Calculated properties

Task: estimate the PBEsol result for tetragonal Be₂Pt₂CeN [I4/mmm].
Answer: magnetic moment 0.2 Bohr magnetons per atom

Q: What does r2SCAN give for orthorhombic PdNa₂S₂ [Cmc2₁]?
A: The magnetic moment is 0.0 Bohr magnetons per atom.

Task: estimate the r2SCAN+rVV10 result for monoclinic InTeSe [C2/m].
Answer: magnetic moment 0.0 Bohr magnetons per atom

Q: What does r2SCAN give for monoclinic Ti₉PbO₂₀ [C2/m]?
A: The magnetic moment is 0.0 Bohr magnetons per atom.

Task: estimate the r2SCAN result for orthorhombic Zn₄GdCa [Imm2].
Answer: magnetic moment 0.0 Bohr magnetons per atom

Q: What does r2SCAN+rVV10 give for AuSb7Te16F48 [P1]?
A: The magnetic moment is 0.0 Bohr magnetons per atom.

Task: estimate the HSE06 result for monoclinic Ca₂Sb₂O₅ [P2₁/m].
Answer: magnetic moment 0.0 Bohr magnetons per atom

Task: estimate the r2SCAN result for SrCa4O5 [R-3m].
Answer: magnetic moment 0.0 Bohr magnetons per atom

Q: What does r2SCAN give for rhombohedral NaSbTe₂ [R3̄m]?
A: The magnetic moment is 0.0 Bohr magnetons per atom.

Task: estimate the PBE0 result for triclinic Ga₈FeSi₇O₂₈ [P1] (remark: the magnetic order is undecided).
Answer: magnetic moment 0.1 Bohr magnetons per atom

Task: estimate the r2SCAN result for orthorhombic Al₂Cu₃Ce [Cmmm].
Answer: magnetic moment 0.0 Bohr magnetons per atom

Task: estimate the r2SCAN result for Fe4Ni15Si [P4/mmm] (remark: the magnetic order is undecided).
Answer: magnetic moment 1.1 Bohr magnetons per atom

Task: estimate the r2SCAN result for hexagonal Ga₃Nb₂Ti₃ [P6₃/mcm].
Answer: magnetic moment 0.0 Bohr magnetons per atom

Q: What does HSE06 give for cubic Ag₃PO₄ [P4̄3n]?
A: The magnetic moment is 0.0 Bohr magnetons per atom.

Task: estimate the r2SCAN result for monoclinic Al₄InAgSe₈ [C2].
Answer: magnetic moment 0.0 Bohr magnetons per atom

Q: What does r2SCAN give for hexagonal AuCeGe [P6₃mc] (remark: the magnetic order is undecided)?
A: The magnetic moment is 0.0 Bohr magnetons per atom.